First-principles data

Formula	Space group	Case	Method	Remark	a_iso(²⁷Al) [MHz]	²⁷Al anisotropic hyperfine constant b (A∥ = a + 2b) [MHz]
2H-aluminum nitride	-	(Hf_{Al}–O_{N}) defect complex, charge +1, spin 1/2, about C1 symmetry, nucleus: Al with 3 N at 1.89 to 1.90 Å and 1 O at 2.02 Å, 2.97 Å from the atom with the most spin	DD-PBE0 on HSE06 geometries	the isotropic part lacks core polarization	86.3	14.1
θ-alumina	C2/m	(v_{Al}–H_{i}) defect complex, charge 0, spin 1, on the Al site with 4 O at a mean 1.77 Å, about C1 symmetry, nucleus: Al with 4 O at 1.75 to 1.80 Å, 3.4 Å from the atom with the most spin	r²SCAN on HSE06 geometries	the isotropic part lacks core polarization	-8.03	-0.30